DFT results

We ran r²SCAN+rVV10, against HSE06's band edges on interstitial H in BeCN2 (space group Cmc21) and found that its formation energy of H_i⁺ at the VBM is -0.40 eV.

When a H interstitial defect (Hᵢ) in Ge1 S1 (space group Ama2) is calculated with r²SCAN+rVV10, against HSE06's band edges, the formation energy of H_i⁺ at the VBM is 0.54 eV.

We ran the study of a defect (r²SCAN+rVV10, against HSE06's band edges) on a H interstitial defect (Hᵢ) in Ag1 K3 Se8 Sn3 (space group P4/nbm) and found that its formation energy of H_i⁺ at the VBM is 0.37 eV.

We ran r²SCAN+rVV10, against HSE06's band edges on a H interstitial defect (Hᵢ) in O2 Te1 Y2 (space group P-3m1) and found that its formation energy of H_i⁺ at the VBM is 1.52 eV.